Formula & Symmetry & Functional & Result \\
\hline
Ba2HfTiO6 & P4mm & r2SCAN meta-GGA & rms displacement of O along c at 298 K 0.085 Å; O RMS displacement ⊥ c at 298 K 0.081 Å \\
Sc$_2$S$_3$ (discandium trisulfide) & C2/c & r2SCAN meta-GGA & RMS atomic displacement (Sc, a axis, 298 K) 0.089 Å; root mean square displacement (RMSD) of Sc along the crystallographic b axis at 298 K 0.085 Å; rms displacement of Sc along c at 298 K 0.084 Å; RMS atomic displacement (S, a axis, 298 K) 0.087 Å; root mean square displacement (RMSD) of S along the crystallographic b axis at 298 K 0.090 Å; rms displacement of S along c at 298 K 0.084 Å \\
MgPtTeO$_6$ & P$\bar{3}$1c & r2SCAN meta-GGA & rms displacement of Mg along c at 298 K 0.079 Å; Mg RMS displacement ⊥ c at 298 K 0.078 Å; rms displacement of Pt along c at 298 K 0.061 Å; Pt RMS displacement ⊥ c at 298 K 0.048 Å; rms displacement of Te along c at 298 K 0.062 Å; Te RMS displacement ⊥ c at 298 K 0.050 Å \\
Ho$_2$HfS$_5$ & Pnma & r2SCAN meta-GGA & RMS atomic displacement (S, a axis, 298 K) 0.082 Å; root mean square displacement (RMSD) of S along the crystallographic b axis at 298 K 0.079 Å; rms displacement of S along c at 298 K 0.077 Å \\